DFT results

We ran HSEsol on AsBaSb [P3m1] (remark: doubtful) and found that its ⟨v_F⟩ is 6.047 10⁵ m/s.
When hcp Ir is calculated with TM (remark: doubtful), the ⟨v_F⟩ is 5.301 10⁵ m/s.
We ran TM on AuNbZr2 [P4/mmm] (remark: doubtful) and found that its ⟨v_F⟩ is 3.716 10⁵ m/s.
When Au2HfSr [P4/mmm] is calculated with optB86b-vdW (remark: doubtful), the ⟨v_F⟩ is 3.690 10⁵ m/s.
We ran OFR2 on L12 Pd3Ti ((111) in-plane biaxial strain of +0.75%) and found that its ⟨v_F⟩ is 2.199 10⁵ m/s, its strain energy per atom is 1.917 meV per atom and its average in-plane stress (tensile positive) is 2.942 GPa.
When InBi [P4/nmm] (+2.4% biaxial strain in the (001) plane, other dimensions held) is calculated with HSE06 hybrid DFT, the ⟨v_F⟩ is 6.940 10⁵ m/s, the strain energy per atom is 10.07 meV per atom and the average in-plane stress (tensile positive) is 2.136 GPa.
We ran r2SCAN meta-GGA on AuBi2Ni [P-3m1] (remark: doubtful) and found that its ⟨v_F⟩ is 6.563 10⁵ m/s.
When AgCuPt [I4mm] is calculated with DFT-LDA (remark: doubtful), the ⟨v_F⟩ is 7.714 10⁵ m/s.